DFT results

* orthorhombic cobalt diselenide: r2SCAN root-mean-square displacement of Co along one axis at 298 K 0.071 Å, root-mean-square displacement of Se along one axis at 298 K 0.072 Å
* NiPd3S4 (space group P42/m): r2SCAN root-mean-square displacement of Ni along one axis at 298 K 0.077 Å, root-mean-square displacement of Pd along one axis at 298 K 0.077 Å, root-mean-square displacement of S along one axis at 298 K 0.075 Å
* Ba4FeRuO8 (space group Cmmm): r2SCAN+U root-mean-square displacement of Ba along one axis at 298 K 0.079 Å, root-mean-square displacement of Fe along one axis at 298 K 0.073 Å, root-mean-square displacement of Ru along one axis at 298 K 0.059 Å, root-mean-square displacement of O along one axis at 298 K 0.088 Å
* Sr3Ca3As4P2 (space group P-62m): r2SCAN+rVV10 root-mean-square displacement of Sr along one axis at 298 K 0.093 Å, root-mean-square displacement of Ca along one axis at 298 K 0.097 Å, root-mean-square displacement of As along one axis at 298 K 0.096 Å, root-mean-square displacement of P along one axis at 298 K 0.095 Å
* Y5Ge2O12 (space group C2/m): r2SCAN root-mean-square displacement of Y along one axis at 298 K 0.064 Å, root-mean-square displacement of Ge along one axis at 298 K 0.063 Å, root-mean-square displacement of O along one axis at 298 K 0.073 Å
* Ba3CaPdO6 (space group R-3c): r2SCAN root-mean-square displacement of Ba along one axis at 298 K 0.080 Å, root-mean-square displacement of Ca along one axis at 298 K 0.074 Å, root-mean-square displacement of Pd along one axis at 298 K 0.059 Å, root-mean-square displacement of O along one axis at 298 K 0.086 Å
* ZnMnGa4S8 (space group P-4): r2SCAN root-mean-square displacement of Zn along one axis at 298 K 0.107 Å, root-mean-square displacement of Mn along one axis at 298 K 0.109 Å, root-mean-square displacement of Ga along one axis at 298 K 0.097 Å, root-mean-square displacement of S along one axis at 298 K 0.099 Å
* Ca3Mn(SO4)2(OH)6·3H2O (space group P63/mmc): r2SCAN+U root-mean-square displacement of Ca along one axis at 298 K 0.092 Å, root-mean-square displacement of Mn along one axis at 298 K 0.074 Å, root-mean-square displacement of H along one axis at 298 K 0.171 Å, root-mean-square displacement of S along one axis at 298 K 0.084 Å, root-mean-square displacement of O along one axis at 298 K 0.115 Å
* Rb2NaMoF6 (space group Fm-3m): r2SCAN+U root-mean-square displacement of Rb along one axis at 298 K 0.130 Å, root-mean-square displacement of Na along one axis at 298 K 0.101 Å, root-mean-square displacement of Mo along one axis at 298 K 0.084 Å, root-mean-square displacement of F along one axis at 298 K 0.146 Å
* Ca5As4P4 (space group C2/m): r2SCAN root-mean-square displacement of Ca along one axis at 298 K 0.108 Å, root-mean-square displacement of As along one axis at 298 K 0.089 Å, root-mean-square displacement of P along one axis at 298 K 0.087 Å
* MnCo2 (space group P-3m1): r2SCAN root-mean-square displacement of Mn along one axis at 298 K 0.065 Å, root-mean-square displacement of Co along one axis at 298 K 0.066 Å
* YAl3N4 (space group Cm): r2SCAN root-mean-square displacement of Y along one axis at 298 K 0.067 Å, root-mean-square displacement of Al along one axis at 298 K 0.065 Å, root-mean-square displacement of N along one axis at 298 K 0.070 Å
* Mg2MnNb2O8 (space group C2/c): r2SCAN+U root-mean-square displacement of Mg along one axis at 298 K 0.077 Å, root-mean-square displacement of Mn along one axis at 298 K 0.081 Å, root-mean-square displacement of Nb along one axis at 298 K 0.065 Å, root-mean-square displacement of O along one axis at 298 K 0.080 Å
* Mg14CdZnO16 (space group P4/mmm): r2SCAN root-mean-square displacement of Mg along one axis at 298 K 0.066 Å, root-mean-square displacement of Cd along one axis at 298 K 0.059 Å, root-mean-square displacement of Zn along one axis at 298 K 0.068 Å, root-mean-square displacement of O along one axis at 298 K 0.066 Å
* Nd2Cu(SO4)2(TeO3)2 (space group P-1): r2SCAN root-mean-square displacement of Nd along one axis at 298 K 0.082 Å, root-mean-square displacement of Cu along one axis at 298 K 0.090 Å, root-mean-square displacement of Te along one axis at 298 K 0.085 Å, root-mean-square displacement of S along one axis at 298 K 0.087 Å, root-mean-square displacement of O along one axis at 298 K 0.112 Å
* double perovskite CaMnTi2O6 (space group P42mc): r2SCAN+U root-mean-square displacement of Ca along one axis at 298 K 0.086 Å, root-mean-square displacement of Mn along one axis at 298 K 0.086 Å, root-mean-square displacement of Ti along one axis at 298 K 0.063 Å, root-mean-square displacement of O along one axis at 298 K 0.076 Å
* FeTaMoO6 (space group P42nm): r2SCAN+U root-mean-square displacement of Fe along one axis at 298 K 0.074 Å, root-mean-square displacement of Ta along one axis at 298 K 0.074 Å, root-mean-square displacement of Mo along one axis at 298 K 0.068 Å, root-mean-square displacement of O along one axis at 298 K 0.078 Å
* WMo3 (space group Fm-3m): r2SCAN root-mean-square displacement of W along one axis at 298 K 0.050 Å, root-mean-square displacement of Mo along one axis at 298 K 0.051 Å
* CaLaMgAl2Si3O12(OH) (space group P21/m): r2SCAN root-mean-square displacement of Ca along one axis at 298 K 0.089 Å, root-mean-square displacement of La along one axis at 298 K 0.074 Å, root-mean-square displacement of Mg along one axis at 298 K 0.073 Å, root-mean-square displacement of Al along one axis at 298 K 0.062 Å, root-mean-square displacement of H along one axis at 298 K 0.129 Å, root-mean-square displacement of Si along one axis at 298 K 0.058 Å
* K3Si(NO3)F6 (space group P63/mmc): r2SCAN root-mean-square displacement of K along one axis at 298 K 0.146 Å, root-mean-square displacement of Si along one axis at 298 K 0.115 Å, root-mean-square displacement of N along one axis at 298 K 0.126 Å, root-mean-square displacement of O along one axis at 298 K 0.146 Å, root-mean-square displacement of F along one axis at 298 K 0.163 Å
* Tl5Hg2I4Br5 (space group I4/mcm): r2SCAN+rVV10 root-mean-square displacement of Tl along one axis at 298 K 0.195 Å, root-mean-square displacement of Hg along one axis at 298 K 0.196 Å, root-mean-square displacement of I along one axis at 298 K 0.178 Å, root-mean-square displacement of Br along one axis at 298 K 0.164 Å
* Sr2CaIrO6 (space group P21/c): r2SCAN root-mean-square displacement of Sr along one axis at 298 K 0.090 Å, root-mean-square displacement of Ca along one axis at 298 K 0.072 Å, root-mean-square displacement of Ir along one axis at 298 K 0.057 Å, root-mean-square displacement of O along one axis at 298 K 0.093 Å
* Zn2Mn2Nb2O9 (space group P-3c1): r2SCAN+U root-mean-square displacement of Zn along one axis at 298 K 0.104 Å, root-mean-square displacement of Mn along one axis at 298 K 0.085 Å, root-mean-square displacement of Nb along one axis at 298 K 0.067 Å, root-mean-square displacement of O along one axis at 298 K 0.087 Å
* Al4CON2 (space group I-42m): r2SCAN root-mean-square displacement of Al along one axis at 298 K 0.059 Å, root-mean-square displacement of C along one axis at 298 K 0.063 Å, root-mean-square displacement of O along one axis at 298 K 0.064 Å, root-mean-square displacement of N along one axis at 298 K 0.061 Å